Formula	System	Method	Remark	Result
bare Ru(0001)	reaction CoCp2 → C10H9Co* + H* (by C-H scission; CoCp2 = bis(cyclopentadienyl)cobalt) at a full inhibitor layer of aniline (bound by aniline → C6H6N* + ½ H2; 1.9 per nm²), less one molecule per cell,, 1.57 nm² cell, gas at 10 Pa	transition-state theory on rev-vdW-DF2//r²SCAN+rVV10	not checked against measurements; with estimated vibrations	Arrhenius activation energy of the reaction from the adsorbed state (250 °C) 0.23 eV; log10 of the rate constant of the reaction from the adsorbed state in s⁻¹ (250 °C) 10.9; log10 of the reverse rate constant in s⁻¹ (250 °C) 5.3; log10 of the reaction probability per collision (250 °C) 0.0
clean a-HfO2 surface	reaction [C6H6N]* + Ru(tmm)(CO)3 → [C6H6N]Ru(tmm)(CO)2* + CO (Ru(tmm)(CO)3 = tricarbonyl(trimethylenemethane)ruthenium) at a full inhibitor layer of aniline (bound by aniline → C6H6N* + H*; 1.7 per nm²), less one molecule per cell,, 1.19 nm² supercell, gas pressure 10 Pa	transition-state theory on rev-vdW-DF2//r²SCAN+rVV10	not checked against measurements; an unconfirmed saddle; one patch of a glass that a learned potential made; the reference layer relaxed to a lower form; with estimated vibrations	log10 of the rate constant of the reaction from the adsorbed state in s⁻¹ (250 °C) -2.3
amorphous SiO2 with 4.1 OH per nm²	reaction O-H* + Co(iPr-amd)2 → O-Co(iPr-amd)* + HiPr-amd (Co(iPr-amd)2 = bis(N,N'-diisopropylacetamidinato)cobalt) at a full inhibitor layer of (dimethylamino)trimethylsilane (bound by SiMe3(NMe2) + H* → SiC3H9* + C2H7N; 2.8 per nm²), less one molecule per cell,, 1.45 nm² cell, gas at 10 Pa	transition-state theory on HSE06-D3(BJ)//r²SCAN+rVV10	not checked against measurements; one patch of a glass that a learned potential made; the slab has a lower form; with estimated vibrations	log10 of the net rate per site in s⁻¹, ignoring competing reactions (150 °C) -1.5; log10 of the net rate per site in s⁻¹, ignoring competing reactions (250 °C) -2.2; log10 of the net rate per site in s⁻¹, ignoring competing reactions (350 °C) -2.7
wurtzite CoO(0001) with 5.7 bridging OH per nm² (a model of native cobalt oxide)	reaction O-H* + Mo(C6H6)2 → O-Mo(C6H6)(C6H6·H)*, 1.40 nm² supercell, gas pressure 10 Pa	transition-state theory on HSE06-D3(BJ)//r²SCAN+rVV10	r2SCAN+rVV10 missed its lab check on sticking probabilities; a lower path may exist; with estimated vibrations	log10 of the rate constant of the reaction from the adsorbed state in s⁻¹ (250 °C) -4.1
bare W(110)	reaction Zr(NMe2)4 → C8H23N4Zr* + H* (by C-H scission; Zr(NMe2)4 = tetrakis(dimethylamido)zirconium) at a full inhibitor layer of aniline (bound by aniline → C6H6N* + ½ H2; 2.7 per nm²), less one molecule per cell,, 1.48 nm² cell, gas at 10 Pa	transition-state theory on r²SCAN+rVV10	not checked against measurements; with estimated vibrations	log10 of the reverse rate constant in s⁻¹ (250 °C) 0.4; log10 of the reaction probability per collision (250 °C) -6.2
bare TiN(100)	reaction MoCl5 → MoCl4* + Cl* at a full inhibitor layer of phenylphosphonic acid (bound by PhPO3H2 → PC6H6O3* + ½ H2; 4.5 per nm²), 1.78 nm² cell, gas at 10 Pa	transition-state theory on optB88-vdW//r²SCAN+rVV10	not checked against measurements; each molecule is taken to wait as the bound ion; from a constrained structure, not a true saddle; the adsorbed precursor is ionized, so this holds only at about one per cell; the top may be a constrained point on the way into the layer; with estimated vibrations	Arrhenius activation energy of the reaction from the adsorbed state (400 °C) 1.71 eV; log10 of the rate constant of the reaction from the adsorbed state in s⁻¹ (400 °C) -1.6; log10 of the forward rate per site in s⁻¹, ignoring the reverse reaction (400 °C) -2.5
clean (110) facet of Mo	reaction MoCl5 → MoCl4* + Cl* at a full inhibitor layer of butyltrihydroxysilane (bound by Si(nBu)(OH)3 → SiC4H11O3* + ½ H2; 5.2 per nm²), lateral cell area: 1.54 nm²	rev-vdW-DF2//r²SCAN+rVV10	not checked against measurements; includes a rearrangement of the surface; other bonds change too; the inhibitors move aside, over an unknown barrier; the reference layer relaxed to a lower form	reaction energy (from the separated reactants to the adsorbed products) 0.63 eV
hydrogen-terminated silicon (110) surface with one H atom on each topmost Si	methoxo(methyl)bis(methylcyclopentadienyl)hafnium adsorbed, lateral cell area: 1.25 nm²	transition-state theory on r²SCAN+rVV10	not checked against measurements	log10 of the rate constant of molecular desorption in s⁻¹ (150 °C) 12.6
non-crystalline Si3N4 with areal densities of 4.3 F and 4.3 NH per square nanometre	tricarbonyl(2,3-dimethylbutadiene)ruthenium adsorbed, 1.16 nm² supercell, gas pressure 10 Pa	transition-state theory on ωB97M-V//r²SCAN+rVV10	not checked against measurements; one patch of a glass that a learned potential made; the slab has a lower form	log10 of the equilibrium fractional coverage by the intact molecule, ignoring reactions (250 °C) -6.4
clean (111) facet of Cu	reaction Ru(tmm)(CO)3 → Ru(tmm)(CO)2* + CO* (Ru(tmm)(CO)3 = tricarbonyl(trimethylenemethane)ruthenium) at a full inhibitor layer of octylphosphonic acid (bound by OctPO3H2 → PC8H18O3* + ½ H2; 5.4 per nm²), less one molecule per cell,, 1.48 nm² supercell, gas pressure 10 Pa	transition-state theory on optB88-vdW//r²SCAN+rVV10	not checked against measurements; a structure isn't fully relaxed; a surface atom is drawn up, over an unknown barrier; from a constrained structure, not a true saddle; the final products' energy is unknown; the inhibitors move aside, over an unknown barrier; the reference layer relaxed to a lower form; with estimated vibrations	log10 of the net rate per site in s⁻¹, ignoring competing reactions (150 °C) -39.7; log10 of the net rate per site in s⁻¹, ignoring competing reactions (250 °C) -32.3; log10 of the net rate per site in s⁻¹, ignoring competing reactions (350 °C) -27.3
amorphous MoO3 with 4.1 OH per nm² (a model of molybdenum's native oxide), carrying the product of Mo(MeCp)(CO)2(NO) → Mo(MeCp)(CO)(NO)* + CO	H2 adsorbed, lateral cell area: 1.46 nm²	r²SCAN+rVV10	not checked against measurements; one patch of a glass that a learned potential made; the precursor's own reaction is doubtful	molecular adsorption energy (negative if bound) -0.10 eV
hydroxylated wurtzite ZnO(0001) (5.6 bridging OH/nm²)	reaction O-[C3H9Si]* + MoCl5 → O-MoCl4* + [C3H9Si]Cl at a full inhibitor layer of (dimethylamino)trimethylsilane (bound by SiMe3(NMe2) + H* → SiC3H9* + C2H7N; 2.8 per nm²), lateral cell area: 1.44 nm²	rev-vdW-DF2//r²SCAN+rVV10	not checked against measurements; a surface atom is drawn up, over an unknown barrier; may be too low, as electrons probably enter the slab's coarsely sampled conduction band; other bonds change too; the polar slab has an unscreened field	reaction energy (from the separated reactants to the adsorbed products) -1.88 eV; reaction energy (from the separated reactants to the separated products) -1.87 eV